DFT results

monoclinic Ti2TaO6(0 2 1) surface (C2/m) by r²SCAN+U => γ_surf 1.08 J m-2
tetragonal Sm2MoMn3Ge4(1 0 4) surface (P-4m2) by DFT (r2SCAN) => γ_surf 1.28 J m-2